Computed values

DFT-r2SCAN predicts that Pt₄GaBi₅ (C2/m) has an average net Bader charge per Pt atom of -0.82 e, an average net Bader charge per Ga atom of 0.82 e and an average net Bader charge per Bi atom of 0.49 e. DFT-r2SCAN predicts that HoB₁₂ (Fm3̄m) has an average net Bader charge per Ho atom of 1.80 e and an average net Bader charge per B atom of -0.15 e. DFT-r2SCAN predicts that RuMo₂Se₄ (P1) has an average net Bader charge per Ru atom of 0.26 e, an average net Bader charge per Mo atom of 0.97 e and an average net Bader charge per Se atom of -0.55 e. DFT-r2SCAN gives Na3Sc3TeS8 (R-3m) an average net Bader charge per Na atom of 0.87 e, an average net Bader charge per Sc atom of 1.89 e, an average net Bader charge per Te atom of 1.30 e and an average net Bader charge per S atom of -1.19 e. r²SCAN+rVV10 gives LiAlBr4 (P-42c) an average net Bader charge per Li atom of 0.90 e, an average net Bader charge per Al atom of 2.36 e and an average net Bader charge per Br atom of -0.81 e. DFT-r2SCAN predicts that NiIrSn2 (P-3m1) has an average net Bader charge per Ni atom of -0.29 e, an average net Bader charge per Ir atom of -1.07 e and an average net Bader charge per Sn atom of 0.68 e. r²SCAN+rVV10 predicts that ZnIn₂SnSb₄ (I4̄2m) has an average net Bader charge per Zn atom of 0.35 e, an average net Bader charge per In atom of 0.50 e, an average net Bader charge per Sn atom of 0.39 e and an average net Bader charge per Sb atom of -0.44 e. DFT-r2SCAN predicts that SrAg₂Ga₂ (I4/mmm) has an average net Bader charge per Sr atom of 1.42 e, an average net Bader charge per Ag atom of -0.53 e and an average net Bader charge per Ga atom of -0.18 e. DFT-r2SCAN predicts that SnPO₄ (C2/m) has an average net Bader charge per Sn atom of 2.18 e, an average net Bader charge per P atom of 3.88 e and an average net Bader charge per O atom of -1.51 e. DFT-r2SCAN predicts that Ni₃Pd₃Ge₂Si (P6̄2m) has an average net Bader charge per Ni atom of -0.09 e, an average net Bader charge per Pd atom of -0.29 e, an average net Bader charge per Ge atom of 0.27 e and an average net Bader charge per Si atom of 0.60 e. DFT-r2SCAN gives CsNa₂VO₄ (I4̄2m) an average net Bader charge per Cs atom of 0.83 e, an average net Bader charge per Na atom of 0.89 e, an average net Bader charge per V atom of 2.23 e and an average net Bader charge per O atom of -1.21 e. DFT-r2SCAN gives Ca₃Ni₄Sn₄ (I4̄3m) an average net Bader charge per Ca atom of 1.36 e, an average net Bader charge per Ni atom of -0.50 e and an average net Bader charge per Sn atom of -0.52 e. DFT-r2SCAN gives Sr₂Pd₄Ga₃Sb (P4̄m2) an average net Bader charge per Sr atom of 1.42 e, an average net Bader charge per Pd atom of -0.85 e, an average net Bader charge per Ga atom of 0.21 e and an average net Bader charge per Sb atom of -0.08 e. DFT-r2SCAN gives YbNiIn4 (Cmcm) an average net Bader charge per Yb atom of 1.35 e, an average net Bader charge per Ni atom of -0.69 e and an average net Bader charge per In atom of -0.17 e. DFT-r2SCAN gives Pt₂VAl (P4/mmm) an average net Bader charge per Pt atom of -1.65 e, an average net Bader charge per V atom of 1.11 e and an average net Bader charge per Al atom of 2.20 e. DFT-r2SCAN predicts that Zr3Si (P42/n) has an average net Bader charge per Zr atom of 0.73 e and an average net Bader charge per Si atom of -2.18 e.